Task: estimate the DFT-HSE06 result for LiSbTeO6 (R3).
Answer: computed E_g 3.31 eV

Task: estimate the DFT-r2SCAN result for a neutral vacancy on the magnesium sublattice in spinel dimagnesium silicate (magnesium chemical potential at its upper limit).
Answer: formation energy E_f 8.99 eV

Task: estimate the rev-vdW-DF2 result for Au2O6PdTi (No. 12).
Answer: mean atomic volume 12.9 Å^3/atom

Task: estimate the DFT-r2SCAN result for interstitial H in NdTb2Ni2 (C2/m) (remark: 4f moments left out).
Answer: interstitial hydrogen binding energy 0.95 eV, ΔV on adding one H atom 1.8 Å3 and ΔM_tot of the cell on adding one H atom 0.00 μB

Task: estimate the r2SCAN+rVV10 result for 2H-YCuO2 (P63/mmc).
Answer: formation energy -2.61 eV per atom

Q: What does DFT-HSE06 give for FLaPo (No. 194)?
A: The computed minimum direct band gap is 1.27 eV.

Q: What does DFT-PBE give for a (0001) slab of 1T-vanadium(IV) sulfide?
A: The electron work function is 5.52 eV.

Q: What does DFT-PBE give for a (10-11) slab of AlB2-type Ni2Th (without spin polarization)?
A: The electron work function is 3.41 eV.

Task: estimate the PBEsol result for SiO2: α-quartz with 2 F and 2 H added, and 1 O removed, in charge state +2, structure 9b72af.
Answer: relative energy (starting structure = 0) -1.14 eV

Task: estimate the r2SCAN+rVV10 result for a neutral vacancy on the selenium sublattice in Nb2PdSe6 (No. 12) (selenium chemical potential at its upper limit).
Answer: formation energy E_f 1.73 eV

Q: What does r2SCAN ΔSCF energy and orbital transition dipole, with a fixed refractive index give for the C_B(0,1)–C_N(-1,-1) defect pair in hBN under (−0.5, −0.5)% strain?
A: The radiative decay time is 11.6 ns.

Q: What does DFT-r2SCAN give for CsLiWO4 (I-4)?
A: The formation energy is -2.42 eV per atom.